When Ge2 Ir2 Th1 (P4/nmm, #129) is calculated with r2SCAN, the states at Fermi level with spin-orbit coupling is 0.53 per eV per atom. When Ca3TeO6 (P21/c) is calculated with r2SCAN, the hole mass (at 8° from the normal to the ab plane) is 2.9 m_e, the hole mass (along b) is 6.3 m_e and the hole mass (at 8° from a) is 8.1 m_e. We ran r2SCAN+rVV10 on Ag1 Te1 (C2/m, #12) and found that its permittivity at 633 nm (ε1) is 5.7 and its permittivity at 633 nm (ε2) is 8.1. When C₁₂H₈CaN₂O₆ (P2₁/c, #14) is calculated with r2SCAN+rVV10, the elastic constant (C11) is 24.3 GPa, the elastic constant (C12) is 18.4 GPa, the elastic constant (C13) is 20.4 GPa, the elastic constant (C22) is 65.3 GPa, the elastic constant (C23) is 31.5 GPa and the elastic constant (C33) is 40.3 GPa. When Cu6 Sn2 Sr1 (P4/mmm, #123) is calculated with HSE06, the calculated band gap is 0.00 eV. We ran r2SCAN + spin-orbit coupling on CIPS (CuInP2S6) (Cc) and found that its valence spin splitting is 0.00 meV, its valence spin splitting coefficient α is 0.05 eV Å and its conduction spin splitting is 0.00 meV. We ran r2SCAN+rVV10 on Al1 Br1 Cl4 Sb2 Te2 (C2/c, #15) and found that its bulk over shear modulus is 1.87, its longitudinal sound speed is 3.03 km/s, its transverse sound speed is 1.70 km/s, its mean sound speed is 1.89 km/s, its Debye temperature is 183 K and its minimum lattice thermal conductivity is 0.38 W/(m K). When Bi3 O6 Y1 (R3̄, #148) is calculated with GW (G₀W₀@r2SCAN), the calculated least direct gap is 3.93 eV, the quasiparticle weight at valence top is 0.76, the quasiparticle weight at conduction bottom is 0.81, the calculated band gap with spin-orbit coupling is 3.58 eV and the calculated least direct gap with spin-orbit coupling is 3.66 eV. We ran r2SCAN on Ge1 Mg2 Zn3 (R3̄m, #166) and found that its states at the Fermi level is 0.29 per eV per atom. When Ba2 Pd1 Pt3 Sb4 (P4̄m2, #115) is calculated with r2SCAN, the permittivity at 633 nm (ε1) is -2.4 and the permittivity at 633 nm (ε2) is 9.2. We ran r2SCAN+rVV10 on Bi1 Hg1 Sb1 (I4mm, #107) and found that its electrons per atom (filled shells, Sb 5s) is 1.8, its band centre from the Fermi level (filled shells, Sb 5s) is -9.05 eV, its electrons per atom (filled shells, Sb 5p) is 3.3 and its band centre from the Fermi level (filled shells, Sb 5p) is -2.88 eV. We ran r2SCAN on Ni1 Ru1 Sb4 (P2/m, #10) and found that its electrons per atom (filled shells, Ni 3d) is 8.9, its band centre from the Fermi level (filled shells, Ni 3d) is -2.62 eV, its electrons per atom (filled shells, Ru 4d) is 7.6, its band centre from the Fermi level (filled shells, Ru 4d) is -2.58 eV, its electrons per atom (filled shells, Sb 5s) is 1.7 and its band centre from the Fermi level (filled shells, Sb 5s) is -9.66 eV. When beta-LiAl (Fd-3m) is calculated with r2SCAN, the states at the Fermi level is 0.16 per eV per atom. When Cr2 Ge4 Mg1 O12 (C2, #5) is calculated with r2SCAN+U, the bulk modulus is 120 GPa. We ran r2SCAN+rVV10 on La4 Te5 Y1 (I4/mmm, #139) and found that its electrons per atom (filled shells, La 5d) is 2.2, its electrons per atom (filled shells, La 4f) is 0.2, its band centre from the Fermi level (filled shells, La 4f) is -1.94 eV, its electrons per atom (filled shells, Y 4d) is 2.1, its electrons per atom (filled shells, Te 5s) is 1.6 and its band centre from the Fermi level (filled shells, Te 5s) is -12.37 eV. We ran r2SCAN on F6 Pd1 Tl1 (P1̄, #2) and found that its electron density of states mass is 2.2 m_e, its effective density of conduction states at 300 K is 8e+19 per cm³, its distance to the next conduction band of its spin is 0.53 eV, its hole mass is 15 m_e, its hole density of states mass is 13 m_e and its effective density of valence states at 300 K is 1.1e+21 per cm³.